First-principles data

At the LDA level, CdGaAlSTeSe₂ (P1) (remark: doubtful: it includes the strain energy of another functional's geometry) shows an E_form of -0.62 eV atom⁻¹.

According to HSE06, BaSrAg (I4mm) has an E_form of -0.15 eV atom⁻¹.

According to PET-OMAD-S (machine-learned potential), WAl₅ (R3̄c) has an E_form of -0.14 eV atom⁻¹.

According to vdW-DF-cx, Ag₃B (P6₃22) has an E_form of 0.49 eV atom⁻¹.

According to HSE06, Ti₃C (R3̄c) has an E_form of -0.54 eV atom⁻¹.

At the PBEsol level, La₃YGePTe₂ (Pm) shows an E_form of -1.45 eV atom⁻¹.

According to SOGGA, Cu2AuSn2 (P3m1) has an E_form of -0.05 eV atom⁻¹.

At the r²SCAN+D3(BJ) level, SnZr2Se3S3 (P1) shows an E_form of -1.27 eV atom⁻¹.

At the PET-OMAD-S (machine-learned potential) level, Zr₅C (R3̄m) shows an E_form of -0.30 eV atom⁻¹.

According to LDA, YAgS₂ (P4̄2₁m) has an E_form of -1.47 eV atom⁻¹.

According to LAK, CdHgSeTe (P3m1) (remark: doubtful: it includes the strain energy of another functional's geometry) has an E_form of -0.34 eV atom⁻¹.

According to r²SCAN+rVV10, Sc₂O (P6₃mc) has an E_form of -2.14 eV atom⁻¹.

According to PBEsol, Zn2STe (P-4m2) has an E_form of -0.55 eV atom⁻¹.

According to r²SCAN+D3(BJ), WSnS₄ (P6̄m2) has an E_form of -0.53 eV atom⁻¹.

According to PBEsol, Cs4Br3I (Cmmm) has an E_form of -1.85 eV atom⁻¹.

At the r2SCAN level, Zn3SeTe2 (Imm2) shows an E_form of -0.64 eV atom⁻¹.

According to PBEsol, V₃PdN (Pm3̄m) has an E_form of -0.72 eV atom⁻¹.

According to vdW-DF-cx, In₃Al₂AsN₂P₂ (Cm) has an E_form of -0.33 eV atom⁻¹.

At the SCAN+rVV10 level, Ga3AlAs2Sb2 (Pmm2) shows an E_form of -0.24 eV atom⁻¹.

At the PET-OMat-S+D3(BJ) (machine-learned potential) level, Y2S2Se (Immm) shows an E_form of -2.13 eV atom⁻¹.

At the r2SCAN level, KSnAs (R3m) shows an E_form of -0.49 eV atom⁻¹.

According to HSE06, ZnCd₃O₈ (R3̄) has an E_form of -0.56 eV atom⁻¹.

According to HSE06, HfRhNiCu (Pmmm) (remark: doubtful: it includes the strain energy of another functional's geometry) has an E_form of -0.61 eV atom⁻¹.

According to PET-MAD-S 1.6 (machine-learned potential), ScRhPtAu (Pmmm) has an E_form of -0.85 eV atom⁻¹.

According to r²SCAN+rVV10, Ga₂Al₂BN₅ (R3m) has an E_form of -1.00 eV atom⁻¹.

According to LDA, Cu₂InAlS₃Se (P1) has an E_form of -0.69 eV atom⁻¹.

At the PET-OMat-S (machine-learned potential) level, In₃Al₂Sb₃As₂ (R3m) shows an E_form of -0.16 eV atom⁻¹.

At the PBEsol level, MgPt₂Zn₃ (P6/mmm) shows an E_form of -0.47 eV atom⁻¹.

At the r2SCAN level, Mg₂V₂O₇ (C2/m) shows an E_form of -2.81 eV atom⁻¹. Measurements on Mg2V2O7 (triclinic, P-1) find a formation enthalpy of -2835.9 kJ/mol, or -2.672 eV/atom (298 K).

At the HSE06 level, BaCd₂AgGe (I4mm) (remark: doubtful: it includes the strain energy of another functional's geometry) shows an E_form of -0.35 eV atom⁻¹.

At the HSE06 level, LaTi₂CoIr (Cmcm) shows an E_form of -0.42 eV atom⁻¹.

At the OFR2 level, W₆PbGe₂P₃ (Cmm2) shows an E_form of 0.11 eV atom⁻¹.